Simulation summary

transition-state theory with Eckart tunneling on ωB97M-V//ωB97X-D3(BJ) gives the gas-phase abstraction Ru(cymene)(chd) + OH → Ru(cyclo[CH2CHCHCHCHCH])(cymene) + H2O (chd: 1,3-cyclohexadiene, cymene: p-cymene) (remark: not checked against measurements; overstated, as the saddle lies below the reactants) a high-pressure-limit log₁₀(reaction efficiency per collision) at 100 °C of -2.7, a high-pressure-limit log₁₀(reaction efficiency per collision) at 200 °C of -3.0, a high-pressure-limit log₁₀(reaction efficiency per collision) at 300 °C of -3.1 and a high-pressure-limit log₁₀(reaction efficiency per collision) at 400 °C of -3.2.
transition-state theory with Eckart tunneling on ωB97M-V//ωB97X-D3(BJ) gives the protolysis reaction In(CH3)3(g) + (CH3)3CNH2(g) → In((CH3)3CNH)(CH3)2(g) + CH4(g) (remark: this method missed its lab check on rates) a high-pressure-limit log₁₀(reaction efficiency per collision) at 100 °C of -14.7, a high-pressure-limit log₁₀(reaction efficiency per collision) at 200 °C of -13.1, a high-pressure-limit log₁₀(reaction efficiency per collision) at 300 °C of -12.0 and a high-pressure-limit log₁₀(reaction efficiency per collision) at 400 °C of -11.1.